DFT results

Q: What does r²SCAN+rVV10 give for an MFM capacitor at 0 V (ferroelectric: Pca21 Hf₀.₅Zr₀.₅O₂ (111), both electrodes: Pt (111)) (6 cation planes thick, ordered alloy, fcc Pt strained to fit the film, abrupt single-domain model, polarization counted from cubic fluorite, with La in place of all the outermost cations and 1/2 O removed for each outermost cation at its top interface, polarized toward the top interface) (remark: the same calculation in HSE06 missed its lab check; an electrode reconstructed)?
A: The conduction-band offset from the electrode Fermi level (P away from the interface) is 2.43 eV, the Schottky barrier for electrons Φ_Bn (P toward the contact) is 2.97 eV, the Schottky barrier for holes Φ_Bp (P away from the contact) is 2.12 eV and the hole barrier Φ_h at the interface with positive bound polarization charge is 1.58 eV.

Task: estimate the ωB97X-D3(BJ) result for the reaction of SnCl₂ with SiHCl₃ to form Sn(SiCl₃)Cl and HCl in the gas phase.
Answer: entropy change of the reaction at 298 K and 1 bar -4.1 J/(mol K) and zero-point energy correction to the reaction enthalpy -6.5 kJ/mol

Task: estimate the rev-vdW-DF2 result for an ordered monolayer of the alcohol C10H5F17O (R-OH → RO* + H*, R = 1H,1H,2H,2H-perfluorodecyl, H* on a surface anion) on adsorbate-free monoclinic HfO₂(001) surface (packing density 2.53 molecules/nm², 2 per supercell).
Answer: number of gauche defects in the tails 1 per cell, average number of bonds to the surface 3 per molecule, average length of the bonds between the molecule's oxygen and surface hafnium 2.16 Å and average length of the bonds between the molecule's fluorine and surface hafnium 2.79 Å

Task: estimate the PBEsol on r²SCAN geometries result for Sc migration by the vacancy mechanism in TiSi2 (Fddd) (on Ti's site, paired with a vacancy of Ti, axes a < b < c) (remark: the same calculation in r2SCAN missed its lab check; an upper bound).
Answer: diffusion activation energy at constant vacancy concentration 3.85 eV

Task: estimate the optB88-vdW//rev-vdW-DF2 result for the reaction CH4* → CH3* + H* on Al-terminated γ-TiAl(110) precovered with 10.2 CH3 per nm² (in-plane cell area 1.37 nm²) (remark: the same calculation in rev-vdW-DF2 missed its lab check on clean surfaces' barriers; the layer has a lower arrangement that the search missed; the surface itself rearranges; counts from the reactant's rearranged layer; may include a further rebuilding of the surface).
Answer: energy of the activated complex relative to the reactant in the gas phase 2.17 eV and ΔE_TS relative to the clean surface (gas-phase reference for both) 0.75 eV

Task: estimate the harmonic transition-state theory on r²SCAN+rVV10//rev-vdW-DF2 result for the formation of C₂H₅* and I* from CH₃CH₂I* on the Ir(111) slab with Cp preadsorbed at a surface density of 1.9 nm⁻² (in-plane cell area 1.61 nm²) (remark: the same calculation in rev-vdW-DF2 missed its lab check on clean surfaces' barriers; the layer has a lower arrangement that the search missed; any barrier to entering the layer is left out; further bonds break past the saddle).
Answer: log10 of the reactive sticking coefficient at 300 °C, neglecting site blocking by the layer 0.0

Task: estimate the PBEsol result for the band of the rock of CH3 bonded to three Ru (the higher in wavenumber of 2 such; one mode per cell) at the reacting site after the step AlMe3 → AlMe2* + Me* on ruthenium(0001) carrying a quarter monolayer of oxygen in hcp hollows, (2×2) (in-plane cell area of 1.0 nm²) (remark: not checked against measurements; the product may have lower forms).
Answer: integrated IR absorption intensity per cell, polarised along the surface normal 0.2 km/mol

Q: What does RPBE on r²SCAN+rVV10 geometries give for a shorted capacitor of polar (Pca21) HfO2 (001) between Ti-ended TiN(111) electrodes (8 cation planes thick, rock-salt TiN strained to fit the film, abrupt single-domain model, polarization counted from cubic fluorite, with 1/2 F added for each outermost cation at its top interface, polarized away from the top interface) (remark: the same calculation in HSE06 missed its lab check)?
A: The conduction-band offset from the electrode Fermi level (P away from the interface) is 1.24 eV, the Schottky barrier for electrons Φ_Bn (P toward the contact) is 1.19 eV, the Schottky barrier for holes Φ_Bp (P away from the contact) is 3.33 eV and the hole barrier Φ_h at the interface with positive bound polarization charge is 3.38 eV.